{"formula": "tetradymite-type Bi2Te2Se", "xc": "rev-vdW-DF2", "magnetic moment [μB/atom]": 0.00}
{"formula": "full-Heusler Fe2TiGe", "sg": "Fm-3m", "xc": "PBEsol", "magnetic moment [μB/atom]": 0.00}
{"formula": "Cs3KSnO4", "sg": "P21/c", "xc": "r²SCAN", "magnetic moment [μB/atom]": 0.00}
{"formula": "Ca3Mg6Si5", "sg": "P63/m", "xc": "r²SCAN", "magnetic moment [μB/atom]": 0.00}
{"formula": "MnVS3", "sg": "P21/m", "xc": "r²SCAN", "magnetic moment [μB/atom]": 0.00}
{"formula": "HfTa6TeO20", "sg": "P-4m2", "xc": "HSE06", "magnetic moment [μB/atom]": 0.00}
{"formula": "HfSn6S8", "sg": "Fm-3m", "xc": "r²SCAN", "magnetic moment [μB/atom]": 0.00}
{"formula": "Ca2CoH6", "sg": "Fm-3m", "xc": "r²SCAN", "magnetic moment [μB/atom]": 0.00}
{"formula": "Ti5V2MnFe16Si8", "sg": "I4/mmm", "xc": "r²SCAN", "magnetic moment [μB/atom]": 0.16}
{"formula": "K4ZnGa12P10", "sg": "I-43m", "xc": "r²SCAN", "magnetic moment [μB/atom]": 0.00}
{"formula": "Ni3GaAlGe", "sg": "P-6m2", "xc": "PBEsol", "magnetic moment [μB/atom]": 0.00}
{"formula": "vanadium pentoxide (V2O5)", "sg": "P4/n", "xc": "r²SCAN+rVV10", "magnetic moment [μB/atom]": 0.00}
{"formula": "WAlGe", "sg": "C2/c", "xc": "r²SCAN", "magnetic moment [μB/atom]": 0.00}
{"formula": "ZrGe2N4", "sg": "R-3m", "xc": "HSE06+D3", "magnetic moment [μB/atom]": 0.00}
{"formula": "beta-silver iodide", "xc": "r²SCAN", "magnetic moment [μB/atom]": 0.00}
{"formula": "SrCu2Ge2", "sg": "I4/mmm", "xc": "r²SCAN+rVV10", "magnetic moment [μB/atom]": 0.00}